Simulation summary

AgAuMn (space group I4mm), (100) surface plane, film 8.3 angstroms in thickness by hybrid DFT (HSE06) -> density of electronic states g(E) within roughly 0.2 eV on either side of the Fermi level 0.332 states/eV per atom, electron spin polarization in an energy window around EF -25.03 %, highest spin moment of any atom 4.584 Bohr magnetons
CPSc3 (space group Cmcm), (110) surface plane, film 13.3 angstroms in thickness by r2SCAN+D3(BJ) -> density of electronic states g(E) within roughly 0.2 eV on either side of the Fermi level 0.769 states/eV per atom
IrIn2BiO8 (space group Cmmm), (010) surface, 10.4 Å film by optB88-vdW (remark: not the ground state) -> density of electronic states g(E) within roughly 0.2 eV on either side of the Fermi level 0.258 states/eV per atom, electron spin polarization in an energy window around EF 32.30 %, highest spin moment of any atom 0.836 Bohr magnetons
LiYCu2P2, (10-10) film, about 14 Å thick, with Au for the outermost Cu by hybrid DFT (HSE06) -> density of electronic states g(E) within roughly 0.2 eV on either side of the Fermi level 0.070 states/eV per atom